DFT results

Q: What does DFT (r2SCAN) give for an O atom (bonded to 1 In, 1 Ga and 2 Zn; 3.98 Å from the defect) at interstitial H (charge -1; as H on metal; nearest metals Ga at 1.7 Å, Zn at 1.8 Å, Ga at 3.1 Å, In at 3.4 Å and In at 3.5 Å) in low-density a-InGaZnO4 model with ρ = 4.75 g·cm⁻³ (remark: not checked against measurements; a learned potential made the glass; usually not the lowest form at this charge; without the cell's charged background, about 0.2 eV higher per unit of positive charge; with the core hole its sign may differ)?
A: The O 1s binding energy shift in the initial-state approximation, relative to the O mean in the pristine film is -0.62 eV and the O 1s BE shift (initial state only, same atom, defective minus pristine) is -0.40 eV.